Simulation summary

We ran r²SCAN on the (010) surface of SrSbO2Br (Cmcm) and found that its γ_surf is 0.36 J/m².
When the (010) facet of WV2O8 (No. 8) is calculated with r2SCAN+rVV10, the γ_surf is 0.94 J/m².
When the (001) facet of BaY2O2F6 (No. 12) is calculated with r2SCAN+rVV10, the γ_surf is 0.72 J/m².
When the (10-10) facet of Ag2Li3F4 (No. 156) (same facet, different termination) is calculated with r²SCAN, the γ_surf is 0.61 J/m².
When the (301) facet of Rh2B (No. 136) is calculated with r²SCAN (remark: perhaps lowered by a distortion), the γ_surf is 1.95 J/m².
When the (20-21) facet of ReTi2C3 (No. 194) is calculated with r²SCAN (remark: perhaps lowered by a distortion), the γ_surf is 2.55 J/m².
We ran r2SCAN+rVV10 on the (102) facet of Ga2Zn4Te5 (No. 141) and found that its γ_surf is 0.55 J/m².
We ran r2SCAN+rVV10 on the (0001) facet of SnGa3KP4 (No. 156) (remark: may be polar) and found that its γ_surf is 0.68 J/m².